DFT results

PET-MAD-S 1.6 (machine-learned potential) run on In4GaP3As2 [Cm, monoclinic] finished: lowest zone-centre optic mode frequency (negative when imaginary) = 51.98 cm^-1
MACE-MPA-0 (machine-learned potential) run on W4CoGaS8 [F-43m, cubic] finished: lowest zone-centre optic mode frequency (negative when imaginary) = 92.35 cm^-1